First-principles data

formula  space group  theory  K2CaSnO4–Rb2CaSnO4 mixing energy (P2/m endmembers as reference) [meV per atom]
monoclinic CaKO4RbSn  P2/m  mBEEF  -13.08